DFT results

cubic TbZn(110) grown on cubic GaSb(110) / r2SCAN+rVV10 (remark: this method failed a lab check: work of separation) / work of separation 1.89 J/m²
cubic ZnS(110) grown on cubic Tm2O3(110) / r2SCAN+rVV10 / work of separation 1.51 J/m² / shortest distance across 1.95 Å / interface dipole 2.56 eV
hexagonal ZrB2(10-11) grown on cubic TaN(100) / r2SCAN+rVV10 / work of separation 3.01 J/m² / shortest distance across 2.36 Å / contact potential 1.08 eV
orthorhombic LaScO3(001) on a cubic Si(100) substrate, lattice match 2 / r2SCAN+rVV10 with HSE06 band edges / valence offset (film less substrate) -3.84 eV / conduction offset (film less substrate) 0.879 eV [experiment: the interface of Si with LaScO3: valence band offset = 2.5 eV (Si's edge is the higher, film, internal photoemission); the interface of Si with LaScO3 (amorphous): conduction band offset = 2 eV (LaScO3's edge is the higher, film, internal photoemission and photoconductivity)]
Fm-3m SrO(100) on R-3c Cr2O3(01-12) / r2SCAN+rVV10 / work of separation 2.50 J/m² / shortest distance across 2.07 Å / interface dipole -2.91 eV
hexagonal TaS2(0001) grown on orthorhombic SrCO3(100) / r2SCAN+rVV10 / shortest distance across 2.84 Å / interface dipole 0.138 eV
cubic AlAs(100) grown on orthorhombic Bi2O2S(110) / r2SCAN+rVV10 / work of separation 0.903 J/m² / shortest distance across 1.76 Å / interface dipole 2.36 eV
hexagonal Li3As(0001) on a cubic GaP(110) substrate / r2SCAN+rVV10 with HSE06 band edges / valence offset (film less substrate) 0.549 eV / conduction offset (film less substrate) -0.582 eV
Pm-3m HoTl(110) on Fm-3m TaN(100) / r2SCAN+rVV10 / work of separation 2.20 J/m² / shortest distance across 2.34 Å / contact potential 0.879 eV
tetragonal Ti2N(210) grown on tetragonal MgAs4(100) / r2SCAN+rVV10 (remark: this method failed a lab check: work of separation) / work of separation 2.54 J/m²
rhombohedral LiPb(01-12) grown on cubic Cu(110), lattice match 2 / r2SCAN+rVV10 / work of separation 1.96 J/m² / shortest distance across 2.58 Å / contact potential -0.690 eV
Bi(0001) in contact with BaO-terminated cubic perovskite-type BaZrO3(001) / r2SCAN+rVV10 / spacing 2.87 Å
Hf2Zr2Ti (Cmcm) / r²SCAN / bulk modulus 99 GPa
tetragonal PbTiO3(100) grown on tetragonal AlInP2(100) [zincblende (110)] / r2SCAN+rVV10 / work of separation 1.06 J/m² / shortest distance across 1.84 Å / interface dipole -1.13 eV
Ni3Tc on top of a-ZrO2 / r2SCAN with HSE06 band edges (remark: a learned potential made the glass; doubtful) / hole barrier 3.51 eV
cubic BaMoO3(100) grown on cubic VN(100), lattice match 2 / r2SCAN+rVV10 / work of separation 1.78 J/m² / shortest distance across 1.99 Å / contact potential -0.403 eV
orthorhombic Cr3C(010) grown on monoclinic Lu2SiO5(20-1) / r2SCAN+rVV10 (remark: this method failed a lab check: work of separation) / work of separation 2.33 J/m²
hexagonal Nb2GaC(10-10) on tetragonal YPO4(100) / r2SCAN+rVV10 with HSE06 band edges (remark: this method failed a lab check: a barrier's change between two metals on one substrate) / electron barrier 2.77 eV / hole barrier 5.10 eV
tetragonal PbTiO3(100) grown on rhombohedral InGaZnO4(11-20) / r2SCAN+rVV10 / work of separation 1.83 J/m² / shortest distance across 1.98 Å / interface dipole -0.180 eV
orthorhombic KNbO3(010) on a cubic MgSe(100) substrate / r2SCAN+rVV10 with HSE06 band edges / valence offset (film less substrate) -3.49 eV / conduction offset (film less substrate) -2.74 eV
tetragonal YSi2(001) grown on cubic ThGe(100) / r2SCAN+rVV10 / work of separation 1.87 J/m² / shortest distance across 2.48 Å / contact potential 0.759 eV
MnNi2 (Cmmm) / r²SCAN / bulk modulus 176 GPa
tetragonal Sr2TiO4(001) grown on cubic AlP(100) / r2SCAN+rVV10 / work of separation 1.70 J/m² / shortest distance across 1.77 Å / interface dipole -3.62 eV
trigonal PtSe2(0001) grown on orthorhombic NiSi(011) / r2SCAN+rVV10 / work of separation 1.03 J/m² / shortest distance across 2.35 Å / contact potential 0.220 eV
orthorhombic SrNbO3(100) grown on cubic ZrRu(110) / r2SCAN+rVV10 / work of separation 2.65 J/m² / shortest distance across 2.03 Å / contact potential -1.36 eV
TaN(10-10) (P-62m) grown on rhombohedral Bi3Se4(0001), lattice match 2 / r2SCAN+rVV10 / work of separation 2.39 J/m² / shortest distance across 2.41 Å / contact potential -0.00874 eV
cubic RuAl(100) grown on orthorhombic LaOS(201) / r2SCAN+rVV10 (remark: this method failed a lab check: work of separation) / work of separation 2.49 J/m²
Rh(100)/monolayer PbI2 / r2SCAN+rVV10 with HSE06 band edges (remark: the sheet didn't stay whole; this method failed a lab check: a barrier's change between two contacts, against spectra) / hole barrier 1.29 eV
I-42m Cu2HgSiTe4(001) on P42/nmc HgI2(001) / r2SCAN+rVV10 / work of separation 0.336 J/m² / shortest distance across 2.81 Å / interface dipole 0.264 eV
cubic V(100) grown on hexagonal AlN(10-10) / r2SCAN+rVV10 (remark: this method failed a lab check: work of separation) / work of separation 2.79 J/m²
F-43m BeTe(110) on Pnma SrHfO3(010), fit 3 / r2SCAN+rVV10 / work of separation 1.15 J/m² / shortest distance across 1.51 Å / interface dipole 2.25 eV
Fddd TiSi2(001) on Pm-3m VIr3(111) / r2SCAN+rVV10 / work of separation 5.13 J/m² / shortest distance across 2.45 Å / contact potential -1.67 eV